{"formula": "bare GaAs (001) slab with a c(4×4)β surface reconstruction", "case": "neutral S atom on As's site, 1.28 nm² cell", "xc": "rev-vdW-DF2//r2SCAN+rVV10", "remark": "r2SCAN+rVV10 missed its lab check; may include the trapping of the dopant's carrier", "segregation energy from the eighth atomic layer to the top atomic layer (negative if favourable) [eV]": 0.36, "segregation energy from the eighth atomic layer to the fourth atomic layer (negative if favourable) [eV]": -0.51, "segregation energy from the eighth atomic layer to the sixth atomic layer (negative if favourable) [eV]": -0.10}
{"formula": "clean GaAs(001)-c(4×4)β", "case": "neutral Si atom on As's site, 1.28 nm² cell", "xc": "HSE06-D3(BJ)//r2SCAN+rVV10", "remark": "r2SCAN+rVV10 missed its lab check; its electronic state is in doubt", "segregation energy from the eighth atomic layer to the top atomic layer (negative if favourable) [eV]": -1.24, "segregation energy from the eighth atomic layer to the second atomic layer (a fourfold site next to two anions) (negative if favourable) [eV]": -0.92, "segregation energy from the eighth atomic layer to the second atomic layer (a threefold site next to one anion) (negative if favourable) [eV]": -0.66, "segregation energy from the eighth atomic layer to the fourth atomic layer (negative if favourable) [eV]": -0.19, "segregation energy from the eighth atomic layer to the sixth atomic layer (negative if favourable) [eV]": 0.01}